Calculated properties

## Mo2O8PbSn [P2_1, No. 4]
HSE06 results
formation energy: -1.76 eV per atom

## AlAuTi [P-6m2, No. 187]
HSE06 results
remark: doubtful: it includes the strain energy of another functional's geometry
formation energy: -0.47 eV per atom

## Al3AuP4 [P3m1, No. 156]
HSE06 results
formation energy: -0.39 eV per atom

## YScP2 [R-3m]
SCAN+rVV10 results
formation energy: -1.77 eV per atom

## BeSe [P-3m1, No. 164]
RPA@r2SCAN results
formation energy: -0.91 eV per atom

## CsNbO6Te [P312, No. 149]
r2SCAN+rVV10 results
formation energy: -2.02 eV per atom

## NbRu3TaZr [P4mm, No. 99]
PBEsol results
formation energy: -0.36 eV per atom

## Br5ClCs6 [P-62m, No. 189]
r2SCAN results
formation energy: -2.11 eV per atom

## HfSnPtS6 [P3m1]
PBEsol results
remark: doubtful: it includes the strain energy of another functional's geometry
formation energy: -0.84 eV per atom

## Rh4As4SO3 [Cm]
r2SCAN results
formation energy: -0.83 eV per atom

## K2NaNbSe4 [I-42m, No. 121]
PBEsol results
formation energy: -1.01 eV per atom

## AsGa3N3Sb [P3m1, No. 156]
r2SCAN results
formation energy: 0.02 eV per atom